Calculated properties

With DFT-r2SCAN, we obtain for SrAgZnSi₂ [#119] an elastic modulus c11 of 139 GPa, an elastic modulus c12 of 35.1 GPa, an elastic modulus c13 of 45.8 GPa, an elastic modulus c33 of 151 GPa, an elastic modulus c44 of 60.9 GPa and an elastic modulus c66 of 39.1 GPa.
With r2SCAN+rVV10, we obtain for Ba₅In₂Bi₅ [#12] an elastic modulus c11 of 62.8 GPa, an elastic modulus c12 of 20.3 GPa, an elastic modulus c13 of 17.0 GPa, an elastic modulus c22 of 48.4 GPa, an elastic modulus c23 of 24.8 GPa and an elastic modulus c33 of 40.7 GPa.
With DFT-r2SCAN, we obtain for TmPdGa [Pnma] an elastic modulus c44 of 48.9 GPa, an elastic modulus c55 of 13.6 GPa and an elastic modulus c66 of 22.8 GPa.
With DFT-r2SCAN, we obtain for NbFeGe [Amm2] an elastic modulus c11 of 232 GPa, an elastic modulus c12 of 149 GPa, an elastic modulus c13 of 132 GPa, an elastic modulus c22 of 273 GPa, an elastic modulus c23 of 110 GPa and an elastic modulus c33 of 271 GPa.
Calculations on HfTi2NiPd3As4 [Pm] with DFT-r2SCAN yield an elastic modulus c46 of 2.2 GPa.
Calculations on WFeP₂ [#194] with DFT-r2SCAN yield an elastic modulus c11 of 331 GPa, an elastic modulus c12 of 99.0 GPa, an elastic modulus c13 of 129 GPa, an elastic modulus c33 of 381 GPa and an elastic modulus c44 of 179 GPa.
Calculations on Al₃(PO₄)₂F₃·7H₂O [#2] with r2SCAN+rVV10 yield an elastic modulus c24 of -3.0 GPa, an elastic modulus c25 of -4.0 GPa, an elastic modulus c26 of 3.7 GPa, an elastic modulus c34 of -6.2 GPa, an elastic modulus c35 of -15.8 GPa and an elastic modulus c36 of 1.6 GPa.
With DFT-r2SCAN, we obtain for LaMgPt₄ [#216] an elastic modulus c11 of 226 GPa, an elastic modulus c12 of 131 GPa and an elastic modulus c44 of 62.8 GPa.